wurtzite GaN [P63mc], Li on Ga's site, charge 0, spin 1, about Cs symmetry, nucleus: N with 3 Ga at 1.95 Å and 1 Li at 2.33 Å, with the most spin, mean of 2 alike / r2SCAN on HSE06 geometries / ¹⁴N nuclear quadrupole coupling constant: 3.20 MHz / spin density integrated over the atom's Voronoi cell: 0.650 electrons
non-crystalline SiO$_{2}$ with 1 mol of OH per 6 mol of Si (simulation cell Si$_{36}$O$_{75}$H$_{6}$), reaction Si-O + NH3 → Si-NH2 + H-O of one molecule with one Si-O bond, scission of a representative 1.61 Å bond, with 4 O around the attacked silicon and 2 Si subtending 156° at the leaving oxygen / transition-state theory on r2SCAN+rVV10 (remark: not checked against measurements; the glass is a bond-switching model; no tunnelling or back reaction) / pre-exponential factor including the ZPE term at 25 °C (log10 of the value in s⁻¹): 12.9 / log10 rate coefficient (s⁻¹, molecule already at the bond, 400 °C): -1.8 / log₁₀ of the pseudo-first-order rate constant per bond in s⁻¹, in equilibrium with gas at 1 bar and 400 °C: -6.4 / pre-exponential factor including the ZPE term at 400 °C (log10 of the value in s⁻¹): 12.0 / log10 rate coefficient (s⁻¹, molecule already at the bond, 900 °C): 3.7 / log₁₀ of the pseudo-first-order rate constant per bond in s⁻¹, in equilibrium with gas at 1 bar and 900 °C: -1.5
gas-phase dissociative electron attachment e⁻ + HfBr(NMe2) → HfBr + NMe2⁻ / r2SCAN-D4//ωB97X-D3(BJ) (remark: not checked against measurements; the spin-orbit correction may lower a closed shell slightly too much) / thermochemical threshold at 0 K: 3.69 eV
Al [Fm-3m], cleavage through a sheet of Co on Al sites in the (111) plane, 3.63 Co per nm² or 1 per 4 primitive cells of the plane, neutral cell, cut between atomic planes 2.30 Å apart / r²SCAN (remark: this method missed its lab check) / segregation energy per Co atom from the bulk to the relaxed fracture surface (negative for an embrittler): 0.26 eV / relaxed (W$_{sep}$ − W$_{sep}$,pure)/W$_{sep}$,pure: 7.9 %